Crystal & Space group & System & Theory & Remark & Result \\
\hline
CmIrO₄ & #14 & - & r²SCAN & - & field gradient Vzz (Ir) 7.39 ×10²¹ V/m²; field gradient's asymmetry (Ir) 0.99; quadrupole coupling size (Ir) 146 MHz; highest NQR line (Ir) 83.9 MHz \\
beta-KBiS₂ & - & Bi self-interstitial (Biᵢ) & r²SCAN+rVV10 with HSE06 band edges & further charges may be stable & transition level above valence band (+3/+1) 1.06 eV; transition level below conduction band (+3/+1) 1.08 eV \\
Co4NiRh2Pt2 & C2/m & - & r²SCAN+SOC & - & orbital moments (spins along b, Rh) 0.055 μB; orbital moments (spins along b, Pt) 0.102 μB; orbital moments (spins along [−0.95 0 1], Ni) 0.039 μB; orbital moments (spins along [−0.95 0 1], Rh) 0.049 μB; orbital moments (spins along [−0.95 0 1], Pt) 0.102 μB \\
MgTe₂O₅ & #60 & Mg self-interstitial (Mgᵢ) & r²SCAN with HSE06 band edges & further charges may be stable & unpaired electrons (charge +2) 0.00; unpaired electrons (charge +1) 1; unpaired electrons (charge 0) 0.00 \\
Ge₃SiO₈ & #154 & Sb replacing Ge (Sb_Ge), 3a position, fractional coordinates 0.27, 0, 2/3, optimal growth conditions for forming this defect & r²SCAN with HSE06 band edges & - & formation energy with Fermi level in mid gap 1.04 eV \\
magnesium zinc oxide (Mg₄ZnO₅) & #12 & Mg self-interstitial (Mgᵢ), Δμ at the growth limit of lowest defect ΔH_f & r²SCAN with HSE06 band edges & further charges may be stable & formation energy with Fermi level at valence band top (charge +2) -0.04 eV; formation energy with Fermi level at valence band top (charge +1) 3.77 eV; formation energy with Fermi level at valence band top (charge 0) 8.15 eV \\
Y-Zr-Co-Zn compound YZrCo₂Zn & #44 & - & r²SCAN & - & mean spins by Hirshfeld partitioning (Co) 0.89 μB \\
Ni-Pd-Cu compound NiPd₈Cu₂ & #12 & - & r²SCAN & - & mean Bader charge (Ni) 0.44 e; mean Bader charge (Pd) -0.12 e; mean Bader charge (Cu) 0.27 e \\
ZnGa₂Te₂Se₂ & #1 & - & r²SCAN+rVV10 and r²SCAN & - & hole polaron mass 0.47 m_e \\
La-Y-Ga compound La₂YGa₄ & #71 & - & r²SCAN & - & field gradient Vzz (La) -0.74 ×10²¹ V/m²; field gradient's asymmetry (La) 0.50; quadrupole coupling size (La) 3.70 MHz; highest NQR line (La) 0.772 MHz; field gradient Vzz (Y) 1.70 ×10²¹ V/m²; field gradient's asymmetry (Y) 0.78 \\
Bi₂O₂Se(112) (I4/mmm)/SrAu₂O₄(101) (I4₁/a) interface & - & - & r²SCAN+rVV10 with HSE06 band edges & - & conduction offset (film less substrate) -1.06 eV \\
LaYPtCu & Amm2 & - & r²SCAN & - & field gradient Vzz (Pt) -27.9 ×10²¹ V/m²; field gradient's asymmetry (Pt) 0.21 \\
Fe6Pd12Au & R-3 & - & r²SCAN & - & field gradient Vzz (Au) 2.91 ×10²¹ V/m²; field gradient's asymmetry (Au) 0.00; quadrupole coupling size (Au) 38.5 MHz; highest NQR line (Au) 19.3 MHz \\
barium magnesium antimonide (BaMg₂Sb₂) & #164 & H interstitial defect (Hᵢ) & DD-RSH-CAM & - & transition level above valence band (+1/-1) 0.55 eV; transition level below conduction band (+1/-1) 0.91 eV \\
Bi₄GeTe₆S & #164 & holes & HSE06+SOC & - & highest power factor over relaxation time (with a coefficient of at least 100 microvolt per K, 300 K) 6.8 ×10¹⁰ W/(m K² s) \\
SrHf₄(PO₄)₆ & #148 & 300 K & r²SCAN & - & four phonon percent of heat carrying phonons scattering 16; tunnelling percent of conductivity 30 \\